Calculated properties

We ran HSE06+D3(BJ) on Hf1 S3 Se5 Sn3 (No. 156) (+1.5% uniaxial strain along [11-20]) and found that its atomic volume is 24 Å³ per atom.
We ran LDA on Ca1 N1 Tl1 (No. 129) and found that its atomic volume is 18 Å³ per atom.
We ran r²SCAN+SOC on Ga1 Ta1 (No. 11) and found that its atomic volume is 16 Å³ per atom.
When In1 Ir1 Li1 Nb1 (No. 216) is calculated with PET-MAD-S 1.6+D3(BJ) (machine-learned potential), the atomic volume is 16 Å³ per atom.
We ran PBEsol on Rb2AuCl (Cmcm) and found that its atomic volume is 35 Å³ per atom.
When K2Li4BiAs (Pmm2) is calculated with HSE06, the atomic volume is 26 Å³ per atom.
We ran r2SCAN on TaCu2 (I4/mmm) and found that its atomic volume is 14 Å³ per atom.
When As1 Rb1 S2 (No. 9) (+2% biaxial strain in the (010) plane) is calculated with r2SCAN, the atomic volume is 33 Å³ per atom.
We ran PET-OMAD-S (machine-learned potential) on Bi3 Sb1 Tl4 (No. 215) and found that its atomic volume is 39 Å³ per atom.
When Pt1 S6 Se2 (No. 12) is calculated with PET-OMat-S+D3(BJ) (machine-learned potential), the atomic volume is 20 Å³ per atom.
When B1 Fe6 Si2 (No. 189) is calculated with r2SCAN, the atomic volume is 11 Å³ per atom.
We ran LDA on S3 Sr1 (No. 113) and found that its atomic volume is 21 Å³ per atom.